Calculated properties

| Compound | Symmetry | System | Method | Remark | Result |
|---|---|---|---|---|---|
| corundum (Al2O3) | - | Si–H complex (Si_Al–H_i), charge -1, spin 1/2, about C3 symmetry, nucleus: Al with 6 O at 1.84 to 1.98 Å, 3.2 Å from the atom with the most spin, mean of 3 alike | PBEsol on HSE06 geometries | the sign means little, as η is near 1 | ²⁷Al nuclear quadrupole coupling constant (NQCC) 1.89 MHz |
| wurtzite AlN | P63mc | O on N's site next to a vacancy of N, charge -1, spin 1/2, about Cs symmetry, nucleus: Al with 2 N at 2.01 to 2.02 Å and 1 Al at 2.61 Å, with the most spin | PBEsol on HSE06 geometries | - | ²⁷Al nuclear quadrupole coupling constant (NQCC) -5.42 MHz; Voronoi spin population of the atom 0.210 electrons |